Ta3FeS6 (P6322) by DFT (PBEsol) -> a-axis lattice constant 5.662 angstrom, cell length c 11.44 angstrom, mass density 8.276 g/cc, average nearest-neighbor distance ⟨d_NN⟩ 2.322 angstrom, shortest center-to-vertex distance in the Ta coordination polyhedron 2.441 angstrom, largest Ta–ligand distance in the first coordination shell 2.475 angstrom; vs measured: a = 5.739, c = 12.289 Å (ordered 2s-NbS2 superstructure, X-ray powder diffraction)
CuCo4 (Cm) by MEAM (force field) -> lowest optical-branch frequency at the BZ center (negative for an imaginary mode) 95.84 cm⁻¹
ZrWNi (Imma), spins alternating (010) planes by r2SCAN meta-GGA -> DOS near E_F (about ±0.4 eV) 1.142 states/eV per atom, maximum site-projected spin moment 0.000 μB, ΔE relative to the ferromagnetic (FM) start 33.40 meV per Ni atom
sodium carbonate (C2/m), +1% uniaxial strain along [001] by PBE+D3 -> electron band mass 0.61 m₀
ReSSe (P3m1) by PBE+D3(BJ) -> DOS near E_F (about ±0.4 eV) 0.685 states/eV per atom, isotropic shear modulus μ (Hill approximation) 35.01 GPa, Hill Young's modulus E_H 84.91 GPa, elastic modulus C11 128.5 GPa, elastic modulus C12 1.98 GPa, elastic modulus C13 29.60 GPa
Al3AsSb2 (Imm2) by r2SCAN meta-GGA -> isotropic shear modulus μ (Hill approximation) 35.95 GPa, Hill Young's modulus E_H 90.27 GPa, Poisson's ratio from the Hill-averaged bulk and shear moduli 0.256, empirically predicted hardness H_V 5.428 GPa, v_L (polycrystal) 5.187 km s⁻¹
IrCoRu2Si8 (R3m), at 6 GPa by DFT (PBE) -> DOS near E_F (about ±0.4 eV) 0.391 states/eV per atom
ordered AlP0.75As0.25 (Cm) by DFT (PBEsol) -> mass density 2.723 g/cc, average nearest-neighbor distance ⟨d_NN⟩ 2.376 angstrom, a-axis lattice constant 12.94 angstrom, lattice constant b 3.904 angstrom, cell length c 6.760 angstrom, lattice parameter β (conventional cell) 100.0 °
rock-salt germanium carbide (Fm-3m) by GFN1-xTB (tight binding) -> atomic volume 11 Å³ per atom
Mn6AuAlC2 (P4/mmm) by DFT (PBE) -> mass density 8.257 g/cc, average nearest-neighbor distance ⟨d_NN⟩ 2.086 angstrom, a-axis lattice constant 3.848 angstrom, cell length c 7.845 angstrom, mean bond length between the Al site and its 12 nearest neighbours 2.661 angstrom
Ni2Pt3Cu5 (P2/m) by DFT-LDA (remark: doubtful) -> DOS near E_F (about ±0.2 eV) 1.012 states/eV per atom
CaMgW2O8 (I-4) by DFT (PBEsol) -> calculated electronic band gap 3.5 eV
Ni6Pd2Ge7Si (Pm), +0.5% biaxial strain in the (001) plane by SevenNet-0 (machine-learned potential) -> atomic volume 14 Å³ per atom
ZnPt (P4/mmm), on the lattice of NiZn by PET-OMAD-S (machine-learned potential) -> elastic modulus C44 210.2 GPa, Poisson's ratio from the Hill-averaged bulk and shear moduli 0.357, v_L (polycrystal) 6.161 km s⁻¹, aggregate shear-wave velocity V_S 2.902 km s⁻¹, θ_D from the mean sound velocity 431.1 K
TaVCSi (R3m), +1% uniaxial strain along [0001] by DFT-LDA -> DOS near E_F (about ±0.2 eV) 0.878 states/eV per atom, avg. Fermi velocity v_F 3.525 10⁵ m/s, strain-induced change in total energy 0.639 meV/atom, uniaxial stress (tension positive) 1.735 GPa
SiC7 (P-43m), +1% biaxial strain in the (001) plane by DFT (PBE) -> calculated electronic band gap 2.4 eV
WMoSe2Te2 (P3m1), +2% biaxial strain in the (0001) plane by HSE06@PBE (remark: doubtful: the step to a band edge, which was taken from another method's bands, may not hold here) -> calculated direct gap E_g,dir 1.516 eV
TiZrBa2O6 (Fm-3m) by WC -> reciprocal of the direction-averaged inverse hole effective mass 1.130 m₀
scandium niobate (P-4m2) by DFT (PBEsol) (remark: doubtful) -> electron band mass 0.61 m₀
PbCdRh2Li4 (R3m) by DFT (PBEsol) -> mass density 7.426 g/cc, average nearest-neighbor distance ⟨d_NN⟩ 2.676 angstrom, a-axis lattice constant 4.441 angstrom, cell length c 21.73 angstrom, mean bond length between the Cd site and its 8 nearest neighbours 2.707 angstrom
SnCuO2, 2D form, -1% uniaxial strain along a shortest lattice vector by PBE+D3(BJ)+U (remark: doubtful) -> work function 5.3 eV
Ti2CGe MAX phase, -2.25% uniaxial strain along [0001] by LAK (remark: doubtful) -> electronic density of states at the Fermi level N(E_F) 0.354 states/eV per atom
B6P5As (Cm) by PET-OMAD-S (machine-learned potential) -> atomic volume 12 Å³ per atom
Al2NP (P3m1), +2.4% biaxial strain in the (10-10) plane by PET-MAD-S 1.6 (machine-learned potential) -> atomic volume 15 Å³ per atom